DFT results

Task: estimate the OFR2 result for AlAu2Mg3Y3 [P31m].
Answer: near-Fermi-level density of states (DOS, window half-width ≈ 0.4 eV) 0.599 states/eV per atom

Task: estimate the r²SCAN result for Co4GaSc5 [P4/mmm].
Answer: enthalpy of formation -0.42 eV per atom

Q: What does GGA-PBEsol give for Ca3MgO4 [Cmmm]?
A: The calculated E_g is 3.81 eV.

Task: estimate the GGA-PBEsol result for neutral B at an interstitial site in HfIr2Sc2 [P-3m1] (45-atom supercell).
Answer: near-Fermi-level density of states (DOS, window half-width ≈ 0.4 eV) 0.586 states/eV per atom

Task: estimate the PET-OMAD-S (machine-learned potential) result for B2Ba2CaSe6 [C2/m].
Answer: Debye temperature from elastic constants 198.1 K

Task: estimate the GGA-PBEsol result for vacancy-ordered double perovskite Cs2SnBr6 [Fm-3m].
Answer: V/N 35.1 A^3/atom

Q: What does r²SCAN+SOC give for a neutral Sn-on-Sb antisite in Au2Cu2SnSb [I4mm] (30-atom cell, from the pure elements) (remark: doubtful: it includes the strain energy of another functional's geometry)?
A: The formation energy E_f is -0.20 eV.

Task: estimate the PET-OMat-S (machine-learned potential) result for AuIn2 [I4/mcm] (remark: doubtful: it relaxed to a cell whose proportions differ from the given one's by over 8%).
Answer: shear modulus (VRH average) 10.50 GPa, VRH Young's modulus 29.54 GPa, single-crystal elastic constant C11 80.21 GPa, single-crystal elastic constant C12 50.09 GPa, single-crystal elastic constant C13 42.98 GPa and single-crystal elastic constant C33 57.45 GPa

Q: What does GGA-PBEsol give for a neutral S-on-Pb antisite defect (site 3 of 3) in CdPbS2 [P1] (24-site supercell, all Δμ = 0 relative to the elemental phases)?
A: The formation energy E_f is 1.96 eV.

Q: What does GGA-PBEsol give for a thin (001)-oriented layer of HfSbTi2 (thickness ≈ 8 Å, indices referred to the ordered cell)?
A: The cell parameter a is 3.889 Å, the lattice parameter b is 20.00 Å, the average nearest-neighbor distance is 2.764 Å and the vertical distance between the top and bottom atoms is 6.480 Å.

Q: What does r²SCAN+rVV10 give for the (11-20) facet of F6LiRbRu [P312] (thickness t = 10.6 Å)?
A: The calculated E_g is 0.19 eV.

Task: estimate the r²SCAN result for AsGaSn2 [I-42d].
Answer: B_0 51 GPa

Q: What does BEEF-vdW give for the (001) surface of NiAl3 [Pnma] (7.2 Å film)?
A: The near-Fermi-level density of states (DOS, window half-width ≈ 0.2 eV) is 0.340 states/eV per atom.

Task: estimate the PET-MAD-S 1.6 (machine-learned potential) result for Tl3SeF [P21/m].
Answer: V/N 28.9 A^3/atom

Q: What does r²SCAN+rVV10 give for a neutral Al vacancy in In3Al2As5 [C2/m] (30-atom cell)?
A: The near-Fermi-level density of states (DOS, window half-width ≈ 0.4 eV) is 0.473 states/eV per atom.

Task: estimate the r²SCAN result for Nb2Ni9Ti4 [Cm].
Answer: enthalpy of formation -0.26 eV per atom

Q: What does r²SCAN give for the (001) facet of BiCaRh [Pnma] (thickness t = 15.9 Å)?
A: The calculated E_g is 0.00 eV.

Q: What does r²SCAN give for the (10-10) facet of IrLa6Sn2 [P-62m] (thickness t = 14.7 Å)?
A: The near-Fermi-level density of states (DOS, window half-width ≈ 0.2 eV) is 1.056 states/eV per atom.

Q: What does MACE-MPA-0 (machine-learned potential) give for the (100) facet of Ag4Al3 [Immm] (thickness t = 4.6 Å)?
A: The E_surf is 0.89 J/m2.

Task: estimate the r²SCAN result for the (100) facet of Ge2NbTa2 [P4/mbm] (thickness t = 6.8 Å).
Answer: average nearest-neighbor distance 2.617 Å, film thickness (nucleus to nucleus) 5.504 Å and minimum nearest-neighbour distance 2.589 Å

Q: What does GGA-PBEsol give for Pb6S5 [C2/m]?
A: The near-Fermi-level density of states (DOS, window half-width ≈ 0.4 eV) is 0.194 states/eV per atom.

Q: What does r²SCAN+D3(BJ)-ATM give for a neutral In-on-Ti antisite in Ti6PtIn [Pm-3] (32-atom cell)?
A: The near-Fermi-level density of states (DOS, window half-width ≈ 0.4 eV) is 1.075 states/eV per atom.

Task: estimate the HSE result for La replacing Sr in IrLiO6Sr3 [R-3c] (1 out of 12) (remark: doubtful: the cells may differ in a second way, such as a distortion that only some of them made, so their differences needn't come from the stated change).
Answer: substitution energy -2.65 eV

Task: estimate the r²SCAN result for the (010) facet of O4WY [Cmmm] (thickness t = 6.9 Å).
Answer: average nearest-neighbor distance 2.003 Å, film thickness (nucleus to nucleus) 6.072 Å and minimum nearest-neighbour distance 1.939 Å

Q: What does HSE06+D3(BJ) give for a neutral In-on-S antisite defect (site 2 of 4) in Ga3InS4 [R3m] (32-atom supercell) (remark: doubtful)?
A: The calculated largest E_g near the Fermi energy is 0.515 eV, the total magnetic moment per cell is 0.500 Bohr magnetons and the highest spin magnetic moment among all atomic sites is 0.061 Bohr magnetons.

Task: estimate the TASK result for Ag3Cd2CuGe2S4Se4 [C2].
Answer: directional harmonic mean hole mass ⟨1/m_h*⟩⁻¹ 0.528 mₑ

Q: What does PET-OMAD-S (machine-learned potential) give for C3Hf2NbW [P-1]?
A: The shear modulus (VRH average) is 155.4 GPa, the VRH Young's modulus is 378.8 GPa, the highest phonon frequency at q = 0 for the cell used in the calculation is 701.3 cm-1, the ΔH_mix relative to Hf2W2C3 (C2/m) and Hf2Nb2C3 (C2/m) is -6.531 meV atom⁻¹, the VRH Poisson's ratio is 0.219 and the aggregate compressional wave velocity V_P is 5.888 km/s.

Task: estimate the PET-OMat-S (machine-learned potential) result for Hf2In3Rh2Sc [Ama2].
Answer: V/N 20.0 A^3/atom

Task: estimate the r²SCAN result for Te replacing S in CdSSeZn [P-4m2] (1 out of 8).
Answer: substitution energy 0.86 eV

Q: What does HLE16 give for Sc replacing Sn in O4Sn2Ti [P42/mbc] (1 out of 8)?
A: The total magnetic moment per cell is 0.999 Bohr magnetons and the highest spin magnetic moment among all atomic sites is 0.400 Bohr magnetons.

Q: What does r²SCAN+D3(BJ) give for S4SnTe2Ti2 [Cm]?
A: The B_0 is 28 GPa.

Q: What does HISS give for Ti replacing Sn in L12 Ni3Sn (dopant: Ti, 25%)?
A: The near-Fermi-level density of states (DOS, window half-width ≈ 0.4 eV) is 0.271 states/eV per atom.